DFT results

cubic FeNi2O4 [Fd-3m]
functional: RPBE
remark: doubtful
calculated bandgap: 0.00 eV